Calculated properties

compound, symmetry, system, functional, V/N [Å3/atom]
LaBiAl2O6, Imm2, -3% uniaxial deformation along [100], r²SCAN, 11